Within r2SCAN+D3(BJ)-ATM, rhombohedral CsIF₆ in No. 148 is found to have a formation energy of -2.11 eV/atom.